{"compound": "CoAu3", "space_group": "Pm-3m", "method": "LAK", "remark": "not the ground state", "magnetic moment per atom [μB/atom]": 0.5}